Li2ZrTeO6 (space group R3), electrons / HSE06 + spin-orbit coupling / thermopower S with 1e+18 carriers/cm³ at 900 K -700 μV/K / thermopower S with 1e+19 carriers/cm³ at 900 K -502 μV/K / thermopower S with 1e+20 carriers/cm³ at 900 K -307 μV/K / thermopower S with 1e+21 carriers/cm³ at 900 K -131 μV/K
Sr2ZnHfS5 (space group Cmc21), electrons / HSE06 + spin-orbit coupling / thermopower S with 1e+18 carriers/cm³ at 900 K -606 μV/K / thermopower S with 1e+19 carriers/cm³ at 900 K -408 μV/K / thermopower S with 1e+20 carriers/cm³ at 900 K -213 μV/K / thermopower S with 1e+21 carriers/cm³ at 900 K -51 μV/K
SrSeO3 (space group Pnma, orthorhombic), free holes / HSE06 + spin-orbit coupling / thermopower S with 1e+18 carriers/cm³ at 900 K 813 μV/K / thermopower S with 1e+19 carriers/cm³ at 900 K 615 μV/K / thermopower S with 1e+20 carriers/cm³ at 900 K 416 μV/K / thermopower S with 1e+21 carriers/cm³ at 900 K 218 μV/K
CdGa2SnAs4 (space group I-42m), electrons / HSE06 + spin-orbit coupling / thermopower S with 1e+18 carriers/cm³ at 900 K -257 μV/K / thermopower S with 1e+19 carriers/cm³ at 900 K -120 μV/K
MoO3 (space group R3c, rhombohedral), conduction electrons / HSE06 + spin-orbit coupling / thermopower S with 1e+18 carriers/cm³ at 900 K -802 μV/K / thermopower S with 1e+19 carriers/cm³ at 900 K -603 μV/K / thermopower S with 1e+20 carriers/cm³ at 900 K -406 μV/K / thermopower S with 1e+21 carriers/cm³ at 900 K -214 μV/K
Zn2SiO4 (space group I-42d), electrons / HSE06 + spin-orbit coupling / thermopower S with 1e+18 carriers/cm³ at 900 K -508 μV/K / thermopower S with 1e+19 carriers/cm³ at 900 K -312 μV/K / thermopower S with 1e+20 carriers/cm³ at 900 K -135 μV/K
Pt2TeSe3 (space group C2/m), electrons / r2SCAN + spin-orbit coupling (remark: The undoped crystal's own electrons and holes change the coefficient by 10 μV/K or more up to 10¹⁹ per cm³ at 300 K, up to 10²⁰ at 600 K and up to 10²⁰ at 900 K, and the second set's often at heavier doping and lower temperature too. Those values hang on the gap, and on giving electrons and holes the same relaxation time. r2SCAN usually makes a gap too narrow. HSE06 gives these bands a gap of 0.30 eV) / thermopower S with 1e+18 carriers/cm³ at 900 K -91 μV/K / thermopower S with 1e+19 carriers/cm³ at 900 K -96 μV/K / thermopower S with 1e+20 carriers/cm³ at 900 K -136 μV/K / thermopower S with 1e+21 carriers/cm³ at 900 K -113 μV/K
Zn3O(SO4)2 (space group P21/m, monoclinic), free holes / r2SCAN + spin-orbit coupling / thermopower S with 1e+18 carriers/cm³ at 900 K 742 μV/K / thermopower S with 1e+19 carriers/cm³ at 900 K 544 μV/K / thermopower S with 1e+20 carriers/cm³ at 900 K 346 μV/K / thermopower S with 1e+21 carriers/cm³ at 900 K 154 μV/K
K3Si(NO3)F6 (space group P63/mmc), holes / r2SCAN + spin-orbit coupling (remark: The holes are so heavy that they may hop rather than move in bands, which the calculation assumes) / thermopower S with 1e+18 carriers/cm³ at 900 K 759 μV/K / thermopower S with 1e+19 carriers/cm³ at 900 K 561 μV/K / thermopower S with 1e+20 carriers/cm³ at 900 K 362 μV/K / thermopower S with 1e+21 carriers/cm³ at 900 K 158 μV/K
Au2O3 (space group Fdd2, orthorhombic), conduction electrons / HSE06 + spin-orbit coupling / thermopower S with 1e+18 carriers/cm³ at 900 K -732 μV/K / thermopower S with 1e+19 carriers/cm³ at 900 K -534 μV/K / thermopower S with 1e+20 carriers/cm³ at 900 K -338 μV/K / thermopower S with 1e+21 carriers/cm³ at 900 K -155 μV/K
In2GeSe (space group I-42d, tetragonal), free holes / HSE06 + spin-orbit coupling / thermopower S with 1e+18 carriers/cm³ at 900 K -125 μV/K / thermopower S with 1e+19 carriers/cm³ at 900 K 393 μV/K / thermopower S with 1e+20 carriers/cm³ at 900 K 320 μV/K / thermopower S with 1e+21 carriers/cm³ at 900 K 142 μV/K
CaV2O6 (space group C2/m, monoclinic), conduction electrons / HSE06 + spin-orbit coupling (remark: The electrons are so heavy that they may hop rather than move in bands, which the calculation assumes) / thermopower S with 1e+18 carriers/cm³ at 900 K -896 μV/K / thermopower S with 1e+19 carriers/cm³ at 900 K -697 μV/K / thermopower S with 1e+20 carriers/cm³ at 900 K -499 μV/K / thermopower S with 1e+21 carriers/cm³ at 900 K -299 μV/K
BaSrGaGeN (space group P21/m, monoclinic), free holes / HSE06 + spin-orbit coupling / thermopower S with 1e+18 carriers/cm³ at 900 K 130 μV/K / thermopower S with 1e+19 carriers/cm³ at 900 K 219 μV/K / thermopower S with 1e+20 carriers/cm³ at 900 K 200 μV/K / thermopower S with 1e+21 carriers/cm³ at 900 K 54 μV/K
Zr3GeO8 (space group I-42m, tetragonal), conduction electrons / r2SCAN + spin-orbit coupling / thermopower S with 1e+18 carriers/cm³ at 900 K -823 μV/K / thermopower S with 1e+19 carriers/cm³ at 900 K -624 μV/K / thermopower S with 1e+20 carriers/cm³ at 900 K -427 μV/K / thermopower S with 1e+21 carriers/cm³ at 900 K -234 μV/K
Y3WB7 (space group Cmcm), holes / HSE06 + spin-orbit coupling / thermopower S with 1e+18 carriers/cm³ at 900 K -11 μV/K / thermopower S with 1e+19 carriers/cm³ at 900 K -11 μV/K / thermopower S with 1e+20 carriers/cm³ at 900 K -6 μV/K / thermopower S with 1e+21 carriers/cm³ at 900 K 35 μV/K
Ba3BiN (space group P63/mmc), holes / HSE06 + spin-orbit coupling / thermopower S with 1e+18 carriers/cm³ at 900 K 525 μV/K / thermopower S with 1e+19 carriers/cm³ at 900 K 342 μV/K / thermopower S with 1e+20 carriers/cm³ at 900 K 169 μV/K / thermopower S with 1e+21 carriers/cm³ at 900 K 74 μV/K
Ba2InO3F (space group P4/nmm, tetragonal), free holes / HSE06 + spin-orbit coupling / thermopower S with 1e+18 carriers/cm³ at 900 K 646 μV/K / thermopower S with 1e+19 carriers/cm³ at 900 K 448 μV/K / thermopower S with 1e+20 carriers/cm³ at 900 K 250 μV/K / thermopower S with 1e+21 carriers/cm³ at 900 K 75 μV/K